Simulation summary

1. Te_P point defect in unsupported 1L black phosphorus: r2SCAN+rVV10 + SOC (remark: depends on the cell's size; such values missed their lab check) acceptor ionization energy (0/-) 1.15 eV, transition level ε(0/-) measured down from the CBM -0.12 eV, ε(0/-1) vs. vacuum -4.05 eV
2. Si(110) covered with hydrogen except at the reacting site, band of the Si-Cl stretch of Cl bonded to Si (one mode per cell) at the reacting site after the step GeCl4(g) → GeCl3* + Cl* (at two bonded surface atoms (bare Si and bare Si)), cell area 1.3 nm²: DFT-PBEsol (remark: not checked against measurements; the product may have lower forms) out-of-plane IR intensity per cell 5.5 km/mol